DFT results

When As2Ni4PSb (space group Pmm2) (superlattice with 1/1 periodicity) is calculated with DFT (PBE) (remark: doubtful: it includes the strain energy of another functional's geometry), the formation energy is -0.3 eV/atom. When Co2CuPt (space group P2/m) is calculated with SevenNet-l3i5 (machine-learned potential), the formation energy is 0.0 eV/atom.